We ran HSE on a Mo-on-Mn substitution in tetragonal Sc2MnGe2 [P4/mbm] (1 in 6) (remark: not the ground state) and found that its density of electronic states g(E) within roughly 0.4 eV on either side of the Fermi level is 0.387 states/eV per atom, its electron spin polarization in an energy window around EF is 8.80 %, its net spin magnetic moment per cell is 20.91 μ_B and its maximum atom-resolved spin moment is 4.356 μ_B.